First-principles data

Task: estimate the rSCAN result for the (110) face of zinc-blende MgTe (20.7 Å film) (remark: doubtful: it includes the strain energy of another functional's geometry).
Answer: surface energy 0.4 J/m2

Task: estimate the GGA-PBE result for the (11-20) surface of CoNiAsSb in P3m1 (5.6 Å film).
Answer: work function 4.6 eV

Task: estimate the GGA-PBE result for Zn4Mg2SSe5 in P3m1.
Answer: lattice constant a 4.071 Å, lattice constant c 20.12 Å, density 4.238 g/cm³, mean distance to the nearest neighbour 2.476 Å and mean distance from Zn to its 4 nearest neighbours 2.475 Å

Q: What does r²SCAN+rVV10 give for a (100)-oriented slab of Ga5W2 (about 14 Å thick)?
A: The density of states within about 0.2 eV of the Fermi level is 0.488 states/eV per atom.

Task: estimate the PET-OMat-S (machine-learned potential) result for the (11-20) face of ZnGaInO4 in R3m (6.6 Å film).
Answer: surface energy 1.0 J/m2

Q: What does PBE+D3(BJ) give for the (11-20) surface of Ga2AlBAs4 in P3m1 (3.8 Å film) (remark: doubtful: it includes the strain energy of another functional's geometry)?
A: The surface energy is 0.6 J/m2.

Task: estimate the GGA-PBEsol result for the point defect C_N in Zr2N in P42/mnm (1 in 8).
Answer: density of states within about 0.4 eV of the Fermi level 0.545 states/eV per atom

Task: estimate the r²SCAN result for the point defect Sb_Mg in chalcopyrite SnMgAs2 (1 in 8) (remark: doubtful).
Answer: net spin moment of the cell 0.250 μB and largest spin moment on one atom 0.033 μB

In the lab, CuI (F-43m) shows an electron affinity of 3 eV.
Q: What does LDA give for a sheet of CuI in P4/nmm (5 layers)?
A: The electron affinity is 2.9 eV.

Task: estimate the GGA-PBEsol result for the point defect Cd_In in a sheet of GaInSSe (1 in 9) (remark: doubtful: the moment doesn't fit the electron count, so bands are partly filled on this k-mesh).
Answer: net spin moment of the cell 0.500 μB and largest spin moment on one atom 0.045 μB

Task: estimate the GGA-PBEsol result for the point defect Nb_Ti (site 2 of 6) in Ti3Zr2 in Cm (1 in 18).
Answer: lattice constant a 10.96 Å, lattice constant b 3.091 Å, lattice constant c 11.27 Å, mean distance from the doped site to its 12 nearest neighbours 2.990 Å and change in volume per atom 0.073 %

Q: What does LDA give for the point defect V_F^0 (next to 2 Co) in CoFeNa2F6 in C2/m (30-atom cell)?
A: The net spin moment of the cell is 20 μB and the largest spin moment on one atom is 3.725 μB.